DFT results

At the PBEsol level, aluminum (Al) shows a DOS within ~0.2 eV of EF of 0.391 states/eV per atom, an average vF of 14.86 10⁵ m/s, an isotropic shear modulus μ (Hill approximation) of 34.46 GPa, an E_VRH of 90.79 GPa, a c11 of 121.7 GPa and a c12 of 63.44 GPa. Experiment gives it a shear modulus of 26 GPa (typical value), a Young's modulus of 71 GPa (in tension), a C11 of 108.2 GPa (single crystal, 293 K, isothermal) and a C12 of 61.3 GPa (cubic, single crystal, 298 K).

At the r2SCAN level, IrCo7 (Fmmm) shows a DOS within ~0.2 eV of EF of 0.767 states/eV per atom, a spin polarization around the Fermi energy of -66.33 % and a highest spin moment of any atom of 1.931 μB.

At the LDA level, alpha-calcium shows a DOS within ~0.2 eV of EF of 1.196 states/eV per atom, an average vF of 3.418 10⁵ m/s, a direction-averaged Drude plasma frequency of 3.547 eV and a direction-averaged resistivity scaling figure of merit (ρ0λ) of 12.30 10⁻¹⁶ Ω m².

At the PW91 level, orthorhombic PdSn ((010)-plane biaxial strain: +1%, cell clamped out of plane) shows a DOS within ~0.2 eV of EF of 0.246 states/eV per atom.